Simulation summary

When a (001)-oriented surface of Fe2Sn13 [No. 2] (15.7 Å film) is calculated with DFT (r2SCAN), the computed energy band gap is 0.00 eV. We ran PBEsol+U+SOC on an isolated sheet of PtS2 and found that its ionisation energy is 6.28 eV. When Al3PtTaTi [No. 38] is calculated with TASK, the mean density of states in a window of roughly ±0.2 eV centred on EF is 0.384 states/eV per atom. We ran DFT (r2SCAN) on a neutral Na-on-At antisite in Cs2NaLuAt6 [Fm-3m] (30-atom cell, from the pure elements) and found that its energy of formation is 3.87 eV.